Computed values

Compound; Space group; Case; Theory; Remark; Result
Zn4Rh2Y; P42/mnm, no. 136; -; BEEF-vdW; doubtful: it includes the strain energy of another functional's geometry; formation energy -0.45 eV per atom
YCaS2; P4/mmm, no. 123; -; PBEsol; -; "mean density of states in a window of roughly ±0.2 eV centred on E_F 0.277 states/eV per atom; mean Fermi velocity ⟨v_F⟩ 8.190 10⁵ m/s; Hill shear modulus 53.00 GPa; VRH Young's modulus 131.0 GPa; C11 148.7 GPa; C12 80.09 GPa"
Nb2FeO6; C2/m, no. 12; (010) face, slab thickness = 7.5 Å; PBEsol+DMFT; -; "maximum long-time d-shell magnetic moment in the paramagnetic phase 3.869 μ_B; highest instantaneous on-site magnetic moment of the d electrons 3.889 μ_B"
Al2Ge2O7; P21/m; In substituting for Ge (site 1 of 2), 1 in 8; PBEsol; -; substitutional energy 2.72 eV